a-InGaZnO (In:Ga:Zn = 3:1:2), Ga atom (bonded to 4 O; 3.29 Å from the defect) at interstitial H (charge -1; as a hydroxyl; nearest metals Ga at 2.5 Å, In at 2.8 Å, Zn at 2.8 Å, Zn at 3.2 Å and Ga at 3.3 Å) / r2SCAN (remark: such values missed their lab check; a learned potential made the glass; it may ionize in a larger cell; metals trap two of the electrons, and in HSE06 such forms are almost never as stable as charge +1) / quadrupole interaction constant C_Q of the ⁷¹Ga nucleus -17.9 MHz / EFG asymmetry parameter η 0.26
HfO2:(V,N) in the polar Pca2₁ phase, 3.12% cation-site V and 1.56% anion-site N, σ = 0, Hf31VO63N SQS (one configuration), homogeneous P reversal through Pbcm, O anions traversing the metal planes / r2SCAN+rVV10 (remark: this method missed its lab check; real films switch at far lower fields) / theoretical intrinsic coercivity from the steepest slope of the polarization-reversal path, forward 16.6 MV/cm / intrinsic coercive field from the maximum slope of the switching path, backward 16.6 MV/cm
model of the native oxide film on cobalt, wurtzite CoO(0001) with bridging OH at a surface density of 5.7 nm⁻², reaction O-H* + HfCl4 → O-HfCl3* + HCl, supercell area of 1.40 nm² / r2SCAN+rVV10 (remark: not checked against measurements; other bonds change too) / reaction energy to the adsorbed products, relative to the separated reactants -2.25 eV / reaction energy including product desorption, relative to the separated reactants -1.85 eV / by-product desorption energy 0.40 eV
CHNH adsorbed on the Ni(111) surface / rev-vdW-DF2 (remark: this method missed its lab check) / energy of formation from CH4(g), NH3(g) and H2(g) 1.21 eV
OH-terminated α-cristobalite SiO2(101) (4.9 single silanols/nm²), etch step (*O)SiF3 + HCl(g) → *OH + SiClF3(g) (HCl breaking the last Si-O back bond; once the site has reacted with 2 HF), cell area 1.63 nm² / transition-state theory on RPBE//r2SCAN+rVV10 (remark: r2SCAN+rVV10 missed its lab check on barriers) / log10 of the reaction rate per free site (s⁻¹) from the gas at 1 Torr and 25 °C -23.8 / log10 of the reaction rate per free site (s⁻¹) from the gas at 1 Torr and 250 °C -12.8 / log10 of the reaction rate per free site (s⁻¹) from the gas at 1 Torr and 600 °C -6.8 / lg(k/s⁻¹) at 25 °C, reactant already adsorbed -16.4
wurtzite AlN [P63mc], Ge on N's site, charge +1, spin 1, about Cs symmetry, nucleus: Al with 3 N at 1.86 to 1.88 Å and 1 Ge at 2.28 Å, 2.28 Å from the atom with the most spin / HSE06 (remark: the isotropic part lacks core polarization) / isotropic hyperfine parameter a for ²⁷Al 0.23 MHz / ²⁷Al dipolar hyperfine coupling b (A∥ = a_iso + 2b) 3.12 MHz
the gas-phase ion-pair formation e⁻ + RhCp(cod) → RhCp⁻ + cod⁺ + e⁻, cod: 1,5-cyclooctadiene / B2GP-PLYP-D3(BJ)//ωB97X-D3(BJ) (remark: not checked against measurements; the double hybrid and the other functionals disagree) / minimum energy thermochemically required for the reaction at 0 K 12.09 eV
wurtzite-structure GaN containing 25 at.% magnesium and 25 at.% titanium relative to total cations, no applied stress, one SQS realization with cell contents Ga24Mg12Ti12N48 / r2SCAN+rVV10 (remark: not checked against measurements) / unit-cell dimension a 3.258 Å / unit-cell parameter c 5.163 Å